Crystal, Symmetry, System, Theory, Remark, Mean spacing of the layers [Å]
HfPt3Se8, "P2/m, no. 10", -, PBE+D3(BJ), -, 5.489
InGaNSb, Cm, -, rVV10, -, 8.747
HfSnS2Se2, Pm, -, PBE+D3(BJ), -, 5.931
Nb2WMoS8, "Cm, no. 8", -, PBE+D3(BJ), -, 5.861
Bi4Sb2Te9, "C2/m, no. 12", -, PBE+D3(BJ), -, 10.07
BiSb3Te6, "Cm, no. 8", -, PBE+D3(BJ), -, 6.205
Sn3Ge5S4Se4, Pm, -, r²SCAN+rVV10, -, 11.01
SnPtSe4, "C2/m, no. 12", -, PBE+D3(BJ), -, 5.494
Ga3Te2Se, "Cm, no. 8", -, PBE+D3(BJ), -, 7.237
Ta2PdS6, "C2/m, no. 12", -, PBE+D3(BJ), -, 5.688
Hf2ZrS5Te, "Cm, no. 8", -, PBE+D3(BJ), -, 6.018
Hf2ZrS6, "C2/m, no. 12", -, PBE+D3(BJ), -, 5.752
MnPS3, "C2/m, no. 12", -, r²SCAN+rVV10, not the ground state, 6.475
Sn2S3Se, "Pm, no. 6", -, PBE+D3(BJ), -, 5.856
In2GaSe2S, "Cm, no. 8", -, PBE+D3(BJ), -, 8.168
W2MoS3Se3, "Cm, no. 8", -, PBE+D3(BJ), -, 6.202
NbWS4, Cm, -, PBE+D3(BJ), -, 5.882
SnPtS2Se2, "Pm, no. 6", -, PBE+D3(BJ), -, 5.334
AuBr, "P4_2/ncm, no. 138", "2D slab, 3-layer stack", PBE+D3(BJ), -, 6.216
HfZr2Se6, "C2/m, no. 12", -, PBE+D3(BJ), -, 6.051
Sb4Se3Te3, "Pm, no. 6", -, r²SCAN+D3(BJ), -, 9.987
HfSn4S10, C2/m, -, PBE+D3(BJ), -, 5.799
WMoSe4, "Pm, no. 6", -, PBE+D3(BJ), -, 6.353
BiSbSeTe2, "C2/m, no. 12", -, PBE+D3(BJ), -, 9.840